Computed values

Li2YbGeOS3 (space group Cm) | r²SCAN | mean net atomic charge of Li from Bader analysis 0.89 e | mean net atomic charge of Yb from Bader analysis 1.59 e | mean net atomic charge of Ge from Bader analysis 1.66 e | mean net atomic charge of O from Bader analysis -1.42 e | mean net atomic charge of S from Bader analysis -1.20 e
Ca2GaSbSe5 (space group Cmc21) | r2SCAN+rVV10 | Ga–Se nearest-neighbor distance 2.35 Å | Sb–Se nearest-neighbor distance 2.66 Å | Ca–Se nearest-neighbor distance 2.98 Å